Simulation summary

α-quartz SiO2 (space group P3221), B on Si's site next to interstitial Cu, charge -1, spin 1/2, about C2 symmetry, nucleus: O with 1 B at 1.51 Å, 1 Si at 1.61 Å and 1 Cu at 2.07 Å, 2.07 Å from the atom with the most spin, mean of 2 alike | HSE06 (remark: this charge is never the stable one) | ¹⁷O Fermi contact term: -11.8 MHz | oxygen-17 anisotropic hyperfine constant b, defined by A∥ = a + 2b: -2.16 MHz | e²qQ/h for ¹⁷O: -5.72 MHz | EFG asymmetry (V<sub>xx</sub> − V<sub>yy</sub>)/V<sub>zz</sub>: 0.70 | Voronoi spin population of the atom: 0.014 electrons | net s-electron spin within the atom's projector augmented-wave sphere: 0.001 electrons